Computed values

formula	space group	functional	remark	electron effective mass [m₀]
SnPbSSe	R3m	rSCAN	doubtful: the gap is so narrow that the bands may be inverted	0.18